First-principles data

Calculations on C4Li3Sc (Immm) with r2SCAN meta-GGA yield a V/N of 11.9 Å³/atom.
Calculations on S2SeZn3 (Pmn2_1) with DD-r²SCANH with spin-orbit coupling yield a calculated energy band gap of 3.10 eV.